{"compound": "bare Ru(0001)", "system": "reaction Ru(C6H6)(chd) → C12H13Ru* + H* (by C-H scission; Ru(C6H6)(chd) = (benzene)(1,3-cyclohexadiene)ruthenium), 1.01 nm² cell", "method": "r²SCAN+rVV10", "remark": "not checked against measurements", "annealed-surface reaction energy, separated reactants to adsorbed products [eV]": -3.63}
{"compound": "the reaction MoCp(CO)3* → Mo(CO)3* + (Cp)* on Mo(110)", "method": "optB88-vdW//rev-vdW-DF2", "remark": "this method puts whole depositions too far uphill", "ΔrE for separately adsorbed species [eV]": 0.48}
{"compound": "non-crystalline SiO₂ with 4.1 surface OH groups per square nanometer", "system": "reaction [C11H19O2]* + Hf(NMe2)4 → NMe2* + [C11H19O2]Hf(NMe2)3* (Hf(NMe2)4 = tetrakis(dimethylamido)hafnium) at a full inhibitor layer of 2,2,6,6-tetramethyl-3,5-heptanedione (enol) (bound by Hthd + OH* → C11H19O2* + H2O; 1.4 per nm²), less one molecule per cell,, slab cell with a surface area of 1.45 nm²", "method": "ωB97M-V//r²SCAN+rVV10", "remark": "not checked against measurements; one patch of a glass that a learned potential made; the slab has a lower form", "adsorbed-product state energy with respect to the isolated reactants [eV]": 0.54}